| formula | space group | system | theory | remark | maximum zone-center phonon frequency (no LO-TO splitting) [1/cm] |
|---|---|---|---|---|---|
| silver calcium lead bromide (Ag2CaPbBr6) | R3 | using the Na2CaPbBr6 cell parameters | GGA-PBEsol | without LO-TO splitting | 160 |